First-principles data

At the r²SCAN level, Co5Ni3 (Cmmm) (uniaxial strain ε = +2.25% along [100]) shows a length of lattice vector a of 7.085 Å, a cell parameter along the b axis of 7.075 Å, a c of 3.407 Å, a density of 9.155 g/cm^3, a mean NN distance of 2.445 Å and a distance from nickel to the closest atom in its first coordination shell of 2.438 Å.

At the rev-vdW-DF2 level, SnS (Imm2) (uniaxial strain ε = +1% along [001]) shows a distance from tin to the furthest atom in its first coordination sphere of 2.941 Å and a mean transverse strain ε_trans of -0.300 %.

According to HSE, ordered Mg0.4Zn0.6S0.2Se0.8 (R3m) has a heat of formation of -1.1 eV/atom.

At the SG4 level, In5AsAlP7 (R3m) (remark: doubtful: it includes the strain energy of another functional's geometry) shows a heat of formation of -0.1 eV/atom.

At the GW (G₀W₀@HSE06) level, C6H16O14 (P-1) shows a calculated bandgap of 8.5 eV.

According to TM, MoCr8 (I4/mmm) has a density of electronic states g(E) within roughly 0.2 eV on either side of the Fermi level of 0.648 states/eV per atom.

According to HSE, ordered MgSi0.5Ge0.5O3 (C2/m) has a calculated direct gap E_g,dir of 5.736 eV.

According to r²SCAN, Co5Pt2 (C2/m) (remark: doubtful: it includes the strain energy of another functional's geometry) has a heat of formation of -0.1 eV/atom.

Experimentally, unstrained Li2O (Fm-3m) has a band gap of 8.0 eV (single crystal). At the PBEsol+D3(BJ) level, anticotunnite Li2O (uniaxial strain ε = -1.5% along [001]) shows a calculated bandgap of 5.8 eV.

At the GGA-PBEsol level, MgSc2Ni (P4/mmm) shows a V/N of 19 Å^3/atom.

At the r²SCAN level, TaGa2O4 (Imma) shows a V/N of 14 Å^3/atom.

According to PET-OMAD-S (machine-learned potential), In2Al5P6As (R3m) ((11-20) in-plane biaxial strain of -0.75%) has a strain energy of 1.163 meV/atom and a mean biaxial stress (tension positive) of -1.111 GPa.